Calculated properties

Task: estimate the DFT-PBEsol result for rhombohedral ordered Mg$_{0.5}$Zn$_{0.375}$Cd$_{0.125}$Te (R3m, rhombohedral).
Answer: stiffness matrix element C33 71.05 GPa, stiffness matrix element C44 12.64 GPa, max. Γ phonon freq. (computed cell) 280.5 cm⁻¹ and energy of mixing ΔE$_{mix}$ (reference states: MgCdTe$_2$ and MgZnTe$_2$, both in space group R3m) 1.565 meV atom⁻¹

Q: What does DFT-r2SCAN give for CoIrNi2Si8 (R-3m)?
A: The stiffness matrix element C33 is 324.7 GPa, the stiffness matrix element C44 is 66.66 GPa, the max. Γ phonon freq. (computed cell) is 410.0 cm⁻¹, the Poisson's ratio (Hill) is 0.321, the v$_L$ (polycrystal) is 6.684 km s⁻¹ and the speed of sound (shear waves, polycrystal) is 3.434 km s⁻¹.

Q: What does DFT (LDA) give for SnGeSeTe (R3m)?
A: The stiffness matrix element C33 is 55.47 GPa, the stiffness matrix element C44 is 39.64 GPa, the Poisson's ratio (Hill) is 0.226, the v$_L$ (polycrystal) is 3.693 km s⁻¹, the speed of sound (shear waves, polycrystal) is 2.198 km s⁻¹ and the θ$_D$ from elastic constants is 244.6 K.

Task: estimate the PBE+D3(BJ) result for trigonal Hf$_2$ZrSe$_3$Te$_3$ (P3m1, trigonal).
Answer: stiffness matrix element C33 47.28 GPa, stiffness matrix element C44 17.05 GPa and Poisson's ratio (Hill) 0.205

Q: What does DFT (LDA) give for AsBr5Mg4 (P-62m, #189)?
A: The stiffness matrix element C33 is 90.74 GPa, the stiffness matrix element C44 is 13.38 GPa, the max. Γ phonon freq. (computed cell) is 327.9 cm⁻¹ and the Poisson's ratio (Hill) is 0.390.

Task: estimate the DFT-PBEsol result for tetragonal tantalum tungsten titanium carbide Ta$_2$W$_2$TiC$_5$ (I4/mmm, tetragonal).
Answer: stiffness matrix element C33 744.3 GPa, stiffness matrix element C44 169.6 GPa, Poisson's ratio (Hill) 0.250, v$_L$ (polycrystal) 6.859 km s⁻¹, speed of sound (shear waves, polycrystal) 3.962 km s⁻¹ and θ$_D$ from elastic constants 598.7 K

Task: estimate the DFT-PBE result for trigonal NbMoCN (P3m1, trigonal).
Answer: stiffness matrix element C33 611.5 GPa, stiffness matrix element C44 176.6 GPa and Poisson's ratio (Hill) 0.261

Q: What does DFT-PBEsol give for trigonal In$_3$PAsSb (P3m1, trigonal) (remark: doubtful)?
A: The stiffness matrix element C33 is 99.70 GPa, the stiffness matrix element C44 is 21.53 GPa, the Poisson's ratio (Hill) is 0.298 and the hardness (Vickers, empirical estimate) is 3.724 GPa.

Q: What does DFT-PBEsol give for rhombohedral cadmium zirconium oxide CdZrO$_3$ (R32, rhombohedral)?
A: The stiffness matrix element C33 is 195.6 GPa, the stiffness matrix element C44 is 38.01 GPa, the Poisson's ratio (Hill) is 0.376, the v$_L$ (polycrystal) is 5.713 km s⁻¹, the speed of sound (shear waves, polycrystal) is 2.550 km s⁻¹ and the θ$_D$ from elastic constants is 362.3 K.

Task: estimate the DFT-PBE result for trigonal magnesium cadmium zinc oxide MgCdZnO$_3$ (P3m1, trigonal).
Answer: stiffness matrix element C33 207.2 GPa, stiffness matrix element C44 22.09 GPa, Poisson's ratio (Hill) 0.372, v$_L$ (polycrystal) 5.420 km s⁻¹, speed of sound (shear waves, polycrystal) 2.447 km s⁻¹ and θ$_D$ from elastic constants 342.7 K

Q: What does DFT-PBEsol give for trigonal Zr$_2$NbC$_2$N (P-3m1, trigonal)?
A: The stiffness matrix element C33 is 483.0 GPa, the stiffness matrix element C44 is 210.1 GPa, the Poisson's ratio (Hill) is 0.219, the v$_L$ (polycrystal) is 8.429 km s⁻¹, the speed of sound (shear waves, polycrystal) is 5.057 km s⁻¹ and the θ$_D$ from elastic constants is 731.0 K.

Q: What does DFT-PBE give for tetragonal tantalum vanadium nitride TaVN (P4/nmm, tetragonal)?
A: The stiffness matrix element C33 is 429.2 GPa and the stiffness matrix element C44 is 123.4 GPa.

Q: What does DFT-PBEsol give for tetragonal Nb$_2$Cr$_2$CN (P4mm, tetragonal)?
A: The stiffness matrix element C33 is 524.9 GPa, the stiffness matrix element C44 is 126.2 GPa, the Poisson's ratio (Hill) is 0.260, the v$_L$ (polycrystal) is 8.170 km s⁻¹, the speed of sound (shear waves, polycrystal) is 4.651 km s⁻¹ and the θ$_D$ from elastic constants is 690.2 K.

Task: estimate the DFT-PBEsol result for trigonal ordered W$_{0.5}$Mo$_{0.5}$N (P3m1, trigonal).
Answer: stiffness matrix element C33 678.4 GPa, stiffness matrix element C44 50.14 GPa and Poisson's ratio (Hill) 0.382

Task: estimate the DFT-PBE result for hexagonal tantalum tungsten nitride TaW$_2$N$_3$ (P-6m2, hexagonal).
Answer: stiffness matrix element C33 693.8 GPa and stiffness matrix element C44 124.8 GPa

Q: What does DFT-PBEsol give for trigonal tantalum tungsten molybdenum phosphide TaWMoP$_3$ (P3m1, trigonal)?
A: The stiffness matrix element C33 is 490.3 GPa and the stiffness matrix element C44 is 199.9 GPa.